Calculated properties

F-decorated Σ5 (310)[001] symmetric tilt GB in face-centred cubic Rh, with 1.09 solute atoms per square nanometre
functional: r2SCAN
remark: this method missed its lab check
minimum segregation energy over all sites, relative to the most stable bulk Rh site (negative if bound): -1.51 eV